WGeSi (space group #107) by DFT (PBE) → bulk modulus 198 GPa
ordered Mg0.6Zn0.4O(100) (space group #12), 17.5 Å film by DFT (PBE) → work function 5.16 eV
ordered Hf0.25Zr0.75O2 (space group #25), neutral Zr vacancy (V_Zr) (site 2 of 2), 24-atom cell by DFT (PBE) → mean outward shift of the defect site's first shell of neighbours 0.542 Å, largest shift of a host atom 1.287 Å
A-type Y2O3(0001) (space group #164), 5.9 Å film by DFT (PBEsol) → electron affinity 2.51 eV [experiment: Y2O3 (Ia-3): electron affinity 1.84 eV]
CuAl3 (space group C2/m), (010) surface, 7.0 Å film by DFT (PBE) (remark: doubtful: the k-mesh, or the interpolation on it, may be too coarse) → density of states within about 0.2 eV of the Fermi level 0.405 states/eV per atom
NbWSe4 (space group #8), sheet, 2 layers by PBE+D3(BJ) → density of states within about 0.2 eV of the Fermi level 0.545 states/eV per atom
TiCu (space group #187) by DFT (PBE) → lattice constant a 2.713 Å, lattice constant c 4.565 Å, density 6.357 g/cm³, mean distance to the nearest neighbour 2.713 Å, shortest distance between two atoms 2.713 Å [experiment: TiCu (amorphous): density 6.25 g/cm³]
Y2CSe(11-20) (space group #166), 7.4 Å film by DFT (PBEsol) → ionization potential 3.36 eV
TiGe2O6 (space group #21) by DFT (PBE) (remark: doubtful) → computed band gap 3.95 eV
ordered In0.25Al0.75N (space group #156), neutral N vacancy (V_N) (site 3 of 4), 32-atom cell by PBE+D3 → computed widest gap near the Fermi level 1.501 eV, computed gap between filled and empty levels 0.000 eV
Hf2ZrS6 (space group #164) by HSE06@PBE → computed widest gap near the Fermi level 1.661 eV, computed gap between filled and empty levels 1.661 eV
ZrOS (space group P213), (001) surface, 5.6 Å film by HSE06@PBE → ionization potential 6.01 eV
Li2CaSiO4(100) (space group #121), 5.0 Å film by rigid-ion Morse (force field) → surface energy 1.19 J/m²
In2GaSc3N6 (space group #157) by DFT (r2SCAN) → computed band gap 1.91 eV
Cs2Mg2Br3I3 (space group #187), neutral Mg vacancy (V_Mg), 30-atom cell, from the pure elements by MACE-MPA-0 (machine-learned potential) → defect formation energy 4.12 eV
W2MoSi6 (space group C2/m), (100) surface, 11.7 Å film by DFT (r2SCAN) → density of states within about 0.2 eV of the Fermi level 0.279 states/eV per atom
Al2Cd (space group I4/mmm) by PW91 → density of states within about 0.2 eV of the Fermi level 0.376 states/eV per atom, mean Fermi velocity 13.46 10⁵ m/s
In4P2AsSb (space group #160), neutral Sb-on-As antisite (Sb_As), 32-atom cell by DFT (r2SCAN) → mean outward shift of the defect site's first shell of neighbours 0.112 Å, largest shift of a host atom 0.131 Å
InGaSeTe (space group #156), N substituting for Se (N_Se) (next to 3 In), 1 in 8 by PBE+D3(BJ) → computed gap between filled and empty levels 0.000 eV
Ta2Mo3(010) (space group #69), 4.6 Å film by MACE-MPA-0 (machine-learned potential) → surface energy 2.48 J/m²
Hf3Zr2C2N3 (space group Cm), neutral Hf vacancy (site 1 of 3), 30-atom cell by DFT (PBE) → density of states within about 0.4 eV of the Fermi level 0.205 states/eV per atom
ZnSn2O5(001) (space group #63), 15.6 Å film by LAK → ionization potential 6.80 eV
ordered Sr0.5Ca0.5F2(11-20) (space group #166), 5.9 Å film by HSE06@PBE → electron affinity 0.85 eV
IrPt3Si4 (space group #6), Ga substituting for Pt (Ga_Pt) (site 2 of 3), 8.33% Ga by DFT (r2SCAN) → density of states within about 0.4 eV of the Fermi level 0.220 states/eV per atom
TiN, neutral C at an interstitial site (C_i), 32-atom cell, Ti-rich by PET-OMat-S (machine-learned potential) → defect formation energy 5.47 eV
HfZrGeSiO8 (space group I-4), neutral Zr-on-Hf antisite, 48-atom cell by mBJ → computed widest gap near the Fermi level 5.448 eV, computed gap between filled and empty levels 5.448 eV
Pt2Al9(001) (space group #14), 8.8 Å film by WC (remark: doubtful: it includes the strain energy of another functional's geometry) → surface energy 1.48 J/m²
chalcopyrite Ga0.5Al0.5P, In substituting for Al (In_Al), 1 in 8 by DFT (r2SCAN) (remark: doubtful: it includes the strain energy of another functional's geometry) → substitution energy 0.90 eV
NiCuAl (space group Imm2), (010) surface, 8.3 Å film by DFT (r2SCAN) (remark: doubtful: it includes the strain energy of another functional's geometry) → surface energy 2.06 J/m²
HfZr3TiN5 (space group #160), Nb substituting for Hf (Nb_Hf), 1 in 4 by DFT (LDA) → density of states within about 0.4 eV of the Fermi level 0.330 states/eV per atom
MnS (space group #119) by r²SCAN+rVV10 → largest spin moment on one atom 4.124 μB [experiment: MnS (α, Fm-3m): ordered moment 5 μB (for Mn, 4.2 K)]
HfTaNbC3(010) (space group #44), 9.0 Å film by PET-MAD-S 1.6 (machine-learned potential) → surface energy 1.61 J/m²